Calculated properties

Calculations on a neutral vacant fluorine site (VF) (5-fold site) in Cs2AgF5 (P4/mmm, no. 123) (32-atom simulation cell) with vdW-DF2 (remark: doubtful: the moment doesn't fit the electron count, so bands are partly filled on this k-mesh) yield a net spin moment of the cell of 1.605 μB and a largest spin moment on one atom of 0.455 μB. With rVV10, we obtain for a sheet of Sn4PtS9Se (Cm) (2 layers) (remark: doubtful) an electron affinity of 5.4 eV. With HSE06, we obtain for a neutral Ru vacancy in MgVRuCo (F-43m) (32-atom cell) (remark: doubtful: the average over energy may be far from the value at the Fermi level itself, and can even change the other way) a density of states within about 0.4 eV of the Fermi level of 0.281 states/eV per atom. Calculations on PbCdSn2Te4 (Imma, no. 74) with HSE06 (remark: doubtful) yield a density of states within about 0.4 eV of the Fermi level of 0.089 states/eV per atom. Calculations on a PtPd5GeSi2(010) slab (Amm2, no. 38) (film 16.7 angstroms in thickness) with HSE06 yield a density of states within about 0.2 eV of the Fermi level of 0.154 states/eV per atom. With LDA, we obtain for a sheet of ScSbSe3 an ionization energy of 5.7 eV. With HSEsol, we obtain for aluminum incorporated on the germanium sublattice (AlGe) in TiMoSiGe (Pmm2, no. 25) (sublattice concentration 1/8) a density of states within about 0.4 eV of the Fermi level of 0.409 states/eV per atom. With optB86b-vdW, we obtain for BaRu2O6 (Pbam) a theoretical band gap of 0.0 eV. Calculations on CaY3Al8 (R3m, no. 160) with mBEEF yield a density of states within about 0.4 eV of the Fermi level of 0.488 states/eV per atom. With r2SCAN+D3(BJ)-ATM, we obtain for gold incorporated on the mercury sublattice (AuHg) in Rb6HgS4 (P63mc, no. 186) (sublattice concentration 1/4) a theoretical widest gap near the Fermi level of 1.238 eV and a theoretical gap between filled and empty levels of 0.151 eV. Calculations on a Pt3Zn2(10-11) slab (R-3m, no. 166) (film 7.3 angstroms in thickness) with LDA yield a work function of 5.0 eV. With r2SCAN+D3(BJ), we obtain for a two-dimensional (2D) nanosheet of Li2SeI6 (R-3, no. 148) (1-layer) a theoretical band gap of 2.0 eV. Calculations on a neutral N vacancy (site 4 of 4) in Ba2NbN3 (C2/c) (24-atom cell) with r2SCAN yield a mean outward shift of the defect site's first shell of neighbours of 0.113 Å and a largest shift of a host atom of 0.188 Å. Calculations on a neutral Hf interstitial in HfZrSe3Te (Pm) (24-atom cell, from the pure elements) with optB88-vdW (remark: doubtful: it includes the strain energy of another functional's geometry) yield a formation energy of -0.8 eV. With HSE06, we obtain for a BeCdHgTe3(010) slab (Cm, no. 8) (film 6.5 angstroms in thickness) a surface energy of 0.2 J/m². Calculations on ordered Mg0.75Zn0.25O (Imm2, no. 44) with HSE06 yield a theoretical widest gap near the Fermi level of 3.882 eV and a theoretical gap between filled and empty levels of 3.882 eV. With r2SCAN, we obtain for magnesium incorporated on the indium sublattice (MgIn) in Hf3Ti2In3 (P63/mcm, no. 193) (16.7% Mg-doped) a lattice constant a of 8.281 Å, a lattice constant c of 5.555 Å, a mean distance from the doped site to its 11 nearest neighbours of 3.000 Å and a change in volume per atom of -0.100 %. With r2SCAN, we obtain for a La3IrNi2Sn3(10-10) slab (P-62m, no. 189) (film 6.4 angstroms in thickness) a surface energy of 1.1 J/m². With HSE06, we obtain for potassium incorporated on the cesium sublattice (KCs) in CsF2 (I4/mmm, no. 139) (sublattice concentration 1/18) a lattice constant a of 4.177 Å, a lattice constant c of 17.44 Å, a mean distance from the doped site to its 9 nearest neighbours of 3.137 Å and a change in volume per atom of -1.206 %. Calculations on an Al2BAs3(100) slab (I-4m2, no. 119) (film 9.4 angstroms in thickness) with r2SCAN yield an electron affinity of 4.7 eV. With HSE06, we obtain for the (100) surface of SrAu2P (I-4m2) (6.5 Å film) a density of states within about 0.2 eV of the Fermi level of 0.309 states/eV per atom. With RPA@r2SCAN, we obtain for Zr3SnO8 (I-42m, no. 121) a formation energy of -3.2 eV per atom. Calculations on ordered Sr0.2Ca0.8S (C2/m, no. 12) with r2SCAN+D3(BJ) yield a volume of 24 Å³ per atom. Calculations on VPt5Ni6 (Immm, no. 71) with PBEsol yield a density of states within about 0.4 eV of the Fermi level of 1.390 states/eV per atom, a shear modulus (Hill average) of 98.02 GPa, a Young's modulus (Hill average) of 261.0 GPa, a Poisson's ratio (Hill average) of 0.331, a longitudinal speed of sound in a polycrystal of 5.054 km/s and a transverse speed of sound in a polycrystal of 2.538 km/s. With HSE06, we obtain for a CrNi5(10-10) slab (P-62m, no. 189) (film 11.0 angstroms in thickness) (remark: doubtful: it includes the strain energy of another functional's geometry) a surface energy of 1.5 J/m². With r2SCAN, we obtain for Co3Pt3Cu (R3m, no. 160) a lattice constant a of 2.665 Å and a lattice constant c of 45.44 Å. With r2SCAN, we obtain for a FeCo4Pt5(110) slab (Pmmm, no. 47) (film 8.6 angstroms in thickness) a mean distance to the nearest neighbour of 2.584 Å, a distance between the film's outermost nuclei of 6.584 Å and a shortest distance between two atoms of 2.528 Å. With BEEF-vdW, we obtain for Ge substituting for Al in Co3PtAl4 (P4/mmm) (1 in 16) a density of states within about 0.4 eV of the Fermi level of 0.487 states/eV per atom. Calculations on cadmium incorporated on the aluminum sublattice (CdAl) in Sr3AlO4F (I4/mcm, no. 140) (sublattice concentration 1/4) with r2SCAN+D4 yield a net spin moment of the cell of 1 μB and a largest spin moment on one atom of 0.196 μB. Calculations on gold incorporated on the copper sublattice (AuCu) (next to 6 Ag and 6 Cu) in Ag2Cu7 (R-3, no. 148) (sublattice concentration 1/28) with HSE12s yield a density of states within about 0.4 eV of the Fermi level of 0.224 states/eV per atom. With PBEsol, we obtain for a Tl3In2I5(110) slab (C2/m, no. 12) (film 9.2 angstroms in thickness) an ionization energy of 5.0 eV. Calculations on vanadium incorporated on the silicon sublattice in CdI2-type SiS2 (P-3m1, no. 164) (sublattice concentration 1/9) with optB86b-vdW+U yield a net spin moment of the cell of 1.088 μB and a largest spin moment on one atom of 1.443 μB.